First-principles data

K2ZrRuO6 [Fm-3m] was studied in r2SCAN, where its volume equals 13 Å³ per atom.
Within SevenNet-0 (machine-learned potential), Pb<sub>3</sub>Se<sub>2</sub>Sn<sub>3</sub>Te<sub>4</sub> [C2/m] is found to have a volume of 32 Å³ per atom.